Calculated properties

Ru ad-cluster of 3 atoms on Ru(0001), most stable configuration found, no reaction with the surface by RPBE (remark: the same calculation in r2SCAN+rVV10 missed its lab check) -> energy gain per atom on clustering of isolated adatoms (positive if clustering is favorable) 0.30 eV, detachment energy of one atom to an isolated adatom 0.69 eV, formation energy per atom with respect to bulk metal 0.89 eV, Eb = (E_slab + n E_atom − E_cluster/slab)/n 5.08 eV
a 5-atom W cluster on bare Si(100), with buckled dimers (p(2×2)), lowest form found, unreacted with the surface by GGA-PBEsol (remark: the same calculation in r2SCAN+rVV10 missed its lab check; may include a change of the surface itself; an atom lies within the surface; a larger cell may hold a lower, longer shape; rests on an intact structure that is metastable against reacting with the surface; a cluster changed between flat and heaped in this method; the flat form isn't level) -> energy gain per atom on clustering of isolated adatoms (positive if clustering is favorable) 0.74 eV, detachment energy of one atom to an isolated adatom 0.49 eV
a 2-atom Ni cluster on bare TiN(111), ending in Ti, lowest form found, unreacted with the surface by RPBE (remark: the same calculation in r2SCAN+rVV10 missed its lab check; the program warned about an electronic state; the slab's magnetism may be an artefact) -> energy gain per atom on clustering of isolated adatoms (positive if clustering is favorable) 0.07 eV, detachment energy of one atom to an isolated adatom 0.15 eV, formation energy per atom with respect to bulk metal -0.09 eV, Eb = (E_slab + n E_atom − E_cluster/slab)/n 4.22 eV
4-atom aluminum nucleus on the clean InP(110) surface, most stable configuration found, no reaction with the surface by HSE06+D3(BJ)//r²SCAN+rVV10 (remark: the same calculation in r2SCAN+rVV10 missed its lab check; may include a change of the surface itself; rests on an intact structure that is metastable against reacting with the surface; the flat form isn't level) -> energy gain per atom on clustering of isolated adatoms (positive if clustering is favorable) 0.53 eV, Eb = (E_slab + n E_atom − E_cluster/slab)/n 3.06 eV, reaction energy for dissociation into adsorbed fragments of 2 and 2 atoms 1.46 eV
Cu4 cluster on Mo(110), most stable configuration found, no reaction with the surface by RPBE (remark: the same calculation in r2SCAN+rVV10 missed its lab check) -> energy gain per atom on clustering of isolated adatoms (positive if clustering is favorable) 0.16 eV, detachment energy of one atom to an isolated adatom 0.27 eV, formation energy per atom with respect to bulk metal -0.07 eV, Eb = (E_slab + n E_atom − E_cluster/slab)/n 3.11 eV, reaction energy for dissociation into adsorbed fragments of 2 and 2 atoms 0.32 eV
Mo_3 on single-layer MoTe2, most stable configuration found, no reaction with the surface by GGA-PBEsol (remark: the same calculation in r2SCAN+rVV10 missed its lab check; an atom lies within the surface; includes the cost of raising sunken adatoms to the surface; the flat form isn't level) -> energy gain per atom on clustering of isolated adatoms (positive if clustering is favorable) -0.56 eV
a 4-atom Ag cluster on monolayer WS2, lowest form found, unreacted with the surface by GGA-PBEsol (remark: the same calculation in r2SCAN+rVV10 missed its lab check) -> energy gain per atom on clustering of isolated adatoms (positive if clustering is favorable) 0.96 eV, detachment energy of one atom to an isolated adatom 1.46 eV, formation energy per atom with respect to bulk metal 1.45 eV, Eb = (E_slab + n E_atom − E_cluster/slab)/n 1.64 eV, reaction energy for dissociation into adsorbed fragments of 2 and 2 atoms 1.37 eV
5-atom In cluster on hydroxylated α-Al2O3(0001), with 15.3 bridging OH per nm², most stable configuration found, no reaction with the surface by r²SCAN+rVV10 (remark: this method missed its lab check) -> energy gain per atom on clustering of isolated adatoms (positive if clustering is favorable) 0.76 eV, detachment energy of one atom to an isolated adatom 0.92 eV, Eb = (E_slab + n E_atom − E_cluster/slab)/n 1.75 eV, reaction energy for dissociation into adsorbed fragments of 3 and 2 atoms 1.67 eV